{"formula": "4H-SiC", "case": "native carbon interstitial, in its lowest form at each charge", "xc": "DD-r2SCAN", "remark": "the spin is unsure; not checked against measurements", "lowest eigenvalue of the elastic dipole tensor in charge state 0 (positive for lattice expansion) [eV]": 11.4, "middle principal value of the elastic dipole tensor Pij at q = 0 (positive = expands the crystal) [eV]": 13.8, "largest eigenvalue of the defect force-dipole tensor at charge 0 (positive when the defect expands the lattice) [eV]": 32.9}
{"formula": "HfO2", "sg": "Pca21", "case": "Al on Hf's site, in its lowest form at each charge", "xc": "DD-r2SCAN", "remark": "not checked against measurements", "lowest eigenvalue of the elastic dipole tensor in charge state -1, with the Fermi level at the VBM (positive for lattice expansion) [eV]": -8.4, "P2 (principal elastic dipole components ordered P1 ≤ P2 ≤ P3, positive = expansive), q = -1, EF = E_VBM [eV]": -5.9, "maximum eigenvalue of the elastic dipole tensor Pij for q = -1 and EF = E_VBM (positive = expansive) [eV]": 3.5}